Computed values

crystal  symmetry  functional  remark  maximum zone-center phonon frequency (no LO-TO splitting) [cm^-1]
Sr<sub>2</sub>LaNbO<sub>6</sub>  R-3  PBEsol  without LO-TO splitting  746